Computed values

crystal; functional; remark; result
dissociation of adsorbed CH3C(CH3)NH into adsorbed CH3C(CH3)N and H on Mo(110); harmonic transition-state theory on rev-vdW-DF2; this method missed its lab check on barriers; "log₁₀ of the forward rate constant k_f (s⁻¹) at 200 °C 8.9; log₁₀ of the forward rate constant k_f (s⁻¹) at 300 °C 9.8; log₁₀ of the forward rate constant k_f (s⁻¹) at 400 °C 10.4; log10 of the reverse rate coefficient in s⁻¹ per surface site at 300 °C, for unit coverages of the reacting species -0.8; log₁₀ of the surface reaction probability per collision from the gas phase at 300 °C 0.0"
the reaction cyclo[C(CH(CH3)2)CH(O)CHC(CH3)CHCH]* → cyclo[C(CH(CH3)2)CH(O)CHC(CH2)CHCH]* + H* on Ru(0001); harmonic transition-state theory on RPBE//rev-vdW-DF2; -; "log₁₀ of the forward rate constant k_f (s⁻¹) at 200 °C 11.5; log₁₀ of the forward rate constant k_f (s⁻¹) at 300 °C 11.8; log₁₀ of the forward rate constant k_f (s⁻¹) at 400 °C 12.0; log10 of the reverse rate coefficient in s⁻¹ per surface site at 300 °C, for unit coverages of the reacting species 6.6"